Simulation summary

When a neutral Sc antisite on the P site (Sc(P)) in Sc₂Rh₅P₂ (space group #123) (36-atom cell) is calculated with DFT-LDA, the DOS within ~0.4 eV of EF is 0.539 states/eV per atom.
We ran optB88-vdW on Ga substituting for Al (Ga(Al)) in Nb₅Al (space group #12) (1 in 4) and found that its DOS within ~0.4 eV of EF is 0.937 states/eV per atom.